Computed values

Compound, Symmetry, Theory, Energy of mixing from Ga4P3As and Al4P3As in the Amm2 structure [meV/atom]
orthorhombic Al2Ga2P3As, #38, GGA-PBEsol, 4.087